Formula & Space group & System & Functional & Result \\
\hline
ScZr$_{2}$N$_{3}$ & P6$_{3}$mc & - & PBEsol & magnetic moment per atom 0.00 μ_B/atom \\
Ba$_{4}$Mg$_{2}$B$_{3}$C$_{9}$O$_{15}$N$_{9}$ & R3 & - & DD-r2SCANH with spin-orbit coupling & computed electronic band gap 7.43 eV \\
SiB2S3 & Im-3 & - & r2SCAN & density 1.89 g/cm3; E$_{hull}$ (compound itself excluded from the hull) 25 meV/atom; cohesion energy 4.87 eV per atom \\
Mg$_{2}$SeS & R3m & temperature: 300 & Boltzmann equation in PET-MAD, on a structure that the potential relaxed and DFT didn't & Tr(κ$_{L}$)/3 at 300 K (BTE, ML interatomic potential) 21.51 W/(m·K); maximum directional lattice thermal conductivity κ$_{lat}$ at T = 300 K (BTE with MLIP force constants) 24.10 W/(m·K); phonon thermal conductivity κ$_{ph}$ in the direction where it is lowest, from the Boltzmann equation with an ML potential at 300 K 16.35 W/(m·K); max-to-min anisotropy ratio of the phonon thermal conductivity at 300 K from BTE calculations with a machine-learned force field 1.47; Tr(κ$_{L}$)/3 of the isotope-pure crystal at 300 K from the phonon Boltzmann equation with an ML interatomic potential 23.15 W/(m·K); mean relative phonon linewidth at 300 K (BTE, machine-learning potential) 0.65 % \\
LiAlC & P63mc & - & HSE06+D3 & computed direct band gap 4.24 eV; density 2.74 g/cm3; E$_{hull}$ (compound itself excluded from the hull) 156 meV/atom \\
NiSc4N3 & P4mm & - & r2SCAN & magnetic moment per atom 0.00 μ_B/atom \\
Sr$_{3}$Sc$_{4}$O$_{8}$ & R$\bar{3}$m & - & r2SCAN & 633 nm reflectivity contrast between light polarizations 0 points; average interband ε$_{2}$ from 800 to 2500 nm 3.2; average C$_{abs}$/V of a small sphere in water (λ = 700–1350 nm) 44.8 μm² per μm³; average C$_{abs}$/V of a small sphere in water (λ = 400–700 nm) 5.0 μm² per μm³ \\
GaSb$_{3}$O$_{6}$ & P2$_{1}$ & - & HSE06 & computed direct band gap 3.34 eV \\
(103)-oriented Mg$_{6}$GeSb surface & P4/nmm & - & r2SCAN & surface energy σ 0.62 J m⁻² \\
TaW$_{2}$ & I4/mmm & spin-orbit: if heavy & Ziman's formula (on r2SCAN's electron-phonon coupling, with PBEsol's spin-orbit correction) & (1/ρ)(dρ/dT) of the phonon-limited resistivity at 300 K in r2SCAN with any SOC correction 0.367 % per K \\
Cu$_{4}$Al$_{4}$Si$_{7}$P$_{12}$Se$_{4}$ & P1 & - & HSE06 & volume per atom 19.4 Å³ per atom \\
MgRh$_{3}$Al$_{2}$ & P4/mmm & - & r2SCAN & shear modulus G 106 GPa; E 265 GPa \\
CdZn$_{5}$Se$_{3}$S$_{3}$ & Pmc2$_{1}$ & - & a photodiode's simulation (drift-diffusion, with HSE06's gap and AMSET on r2SCAN's bands) & J$_{sat}$ 5551.8 A/cm²; QE (λ = 405 nm) 94 % \\
Hf$_{2}$Si$_{3}$ & I$\bar{4}$m2 & start: r²SCAN & G₀W₀@r2SCAN & G0W0 electron lifetime at 2 eV 15.7 fs; electron IMFP at 2 eV (G0W0) 6.6 nm; inelastic lifetime τ of 2 eV holes in the G0W0 approximation 14.2 fs; hot-hole inelastic mean free path λ$_{h}$ at 2 eV from one-shot GW 4.7 nm; electron IMFP at 5 eV (G0W0) 1.1 nm \\
Hf$_{2}$AlN MAX phase & P6$_{3}$/mmc & - & r2SCAN & volume per atom 15.6 Å³ per atom \\
Ag3In8Ga & C2 & (001) surface & PBEsol & E$_{vac}$ − E$_{F}$ 4.20 eV \\